Task: estimate the DFT-HSE06 result for MgScTi (space group P3m1).
Answer: V/N 21.4 Å³/atom

Task: estimate the DFT-r2SCAN result for TiAgB (space group Cmcm).
Answer: formation enthalpy -0.52 eV/atom

Q: What does DFT-r2SCAN give for Mg3ZnSe4 (space group I-42m)?
A: The lowest ω_opt(Γ) (< 0 if imaginary) is 80.91 1/cm, the average ε∞ is 4.684, the directionally averaged long-wavelength refractive index is 2.164 and the optical anisotropy Δn (ne − no) is 0.001.

Task: estimate the DFT-PBEsol result for Mg2SiTeSe3 (space group Cm).
Answer: V/N 28.2 Å³/atom

Q: What does AM05+SOC give for Ag2In (space group Pmmn)?
A: The theoretical VBM–CBM gap is 0.00 eV.

Task: estimate the DFT-r2SCAN result for Ag2CuPS4 (space group I-4) (remark: without LO-TO splitting).
Answer: maximum zone-center phonon frequency (no LO-TO splitting) 479 1/cm

Q: What does DFT (LDA) give for InGaSSe (space group Pmn2_1)?
A: The direction-averaged hole mass mh (harmonic mean) is 0.385 m0.

Task: estimate the PET-OMat-S (machine-learned potential) result for Hf4GeC2S (space group P-6m2).
Answer: modulus of rigidity (Hill average) 103.3 GPa, Young's modulus (Voigt–Reuss–Hill average) 254.1 GPa, single-crystal elastic constant C11 280.6 GPa, single-crystal elastic constant C12 90.72 GPa, single-crystal elastic constant C13 98.19 GPa and single-crystal elastic constant C33 274.6 GPa

Q: What does DD-PBE0 give for CdScAsS (space group R3m)?
A: The theoretical VBM–CBM gap is 2.27 eV.

Q: What does DFT-HSE06 give for Zr5C2N3 (space group P-6m2)?
A: The theoretical VBM–CBM gap is 0.00 eV.

Q: What does PET-OMat-S+D3(BJ) (machine-learned potential) give for Li2AcBSe4 (space group I-42m)?
A: The V/N is 20.7 Å³/atom.

Task: estimate the PET-OMAD-S (machine-learned potential) result for Ni2B (space group I4/mcm) (+2.4% uniaxial strain along [001]).
Answer: lowest ω_opt(Γ) (< 0 if imaginary) 126.9 1/cm

Task: estimate the DFT-HSE06 result for NaLa2NbO6 (space group R3).
Answer: formation enthalpy -3.08 eV/atom

Task: estimate the DFT-r2SCAN result for LiNi (space group R-3m) (on the lattice of MgNi).
Answer: magnetic moment 0.26 μB per atom

Q: What does DFT-PBEsol give for LiCl2 (space group P-1)?
A: The lowest ω_opt(Γ) (< 0 if imaginary) is 51.89 1/cm, the average ε∞ is 3.266 and the directionally averaged long-wavelength refractive index is 1.807.

Q: What does MACE-MPA-0 (machine-learned potential) give for Ca2AlNbO6 (space group I4/m)?
A: The V/N is 11.5 Å³/atom.

Task: estimate the WC result for VRh2Ni (space group P4/mmm) (at the lattice parameters of TiRh2Ni).
Answer: magnetic moment 0.00 μB per atom

Q: What does vdW-DF3-opt2 give for MgCdI2 (space group P63/mmc)?
A: The formation enthalpy is -0.86 eV/atom.

Q: What does DFT (LDA) give for Rb2K2SeS (space group Pmn2_1)?
A: The theoretical VBM–CBM gap is 1.87 eV.

Task: estimate the DFT (LDA) result for Na2Cu2HfTe4 (space group C2/m).
Answer: density of states within about 0.2 eV of the Fermi energy 0.116 states/eV per atom

Q: What does PET-OMat-S+D3(BJ) (machine-learned potential) give for Sr4Sb2O (space group I4mm) ((001) in-plane biaxial strain of +2.4%)?
A: The E(ε) − E(0) is 9.442 meV atom⁻¹ and the average in-plane stress (σxx + σyy)/2 (tensile > 0) is 2.045 GPa.

Task: estimate the vdW-DF3-opt2 result for Ta2Al (space group P63/mmc).
Answer: theoretical VBM–CBM gap 0.00 eV
When Ta2Al (P42/mnm) is measured, the band gap is 0 eV (metallic, no gap).

Task: estimate the BEEF-vdW result for HfVSi2O7 (space group C2) (at 1.5 GPa).
Answer: maximum site-projected spin moment 2.640 μ_B

Task: estimate the MS2 result for Ni2Al3 (space group P6_3/mmc).
Answer: formation enthalpy -0.29 eV/atom
In experiments on Ni2Al3 (P-3m1), the formation enthalpy is -67.5 kcal/mol (298 K).